* monoclinic Au₆Ag₁₅Zn₁₁Ni [Cm, monoclinic]: DFT (r2SCAN) lattice parameter a 9.166 Å, length of lattice vector b 12.13 Å, cell parameter along the c axis 9.704 Å
* rhombohedral Pd₃Ge₄ [R3̄m, rhombohedral], Zn_Pd center (next to 7 Ge and 1 Pd), 1-in-12 replacement: DFT (r2SCAN) substitution energy 1.16 eV
* monoclinic Cs₂SrPb₂Se₄ [C2/m, monoclinic]: HSE03 calculated bandgap energy 1.57 eV
* Pb3S2Se [P4/mmm], neutral Se vacancy, 24-atom cell, from the pure elements: DFT (r2SCAN) formation energy E_f 2.12 eV
* monoclinic BeV₂O₆ [C2, monoclinic]: r²SCAN+D3(BJ) (remark: doubtful: it includes the strain energy of another functional's geometry) E_form -2.54 eV per atom
* tetragonal RhCoNiAl₃ [P4mm, tetragonal]: DFT (PBEsol) net spin moment 0.07 Bohr magnetons per atom
* tetragonal Ca₂Zn₄Ga₃Si [P4̄m2, tetragonal], In_Zn center (site 3 of 3), 1-in-12 replacement: DFT (r2SCAN) substitution energy 0.43 eV
* hcp cobalt, vanadium at a substitutional site, 1-in-36 replacement: DFT (PBEsol) (remark: doubtful) lattice parameter a 2.460 Å, cell parameter along the c axis 3.968 Å, average distance from the dopant site to its 12 nearest neighbors 2.465 Å, volume change per atom 0.165 %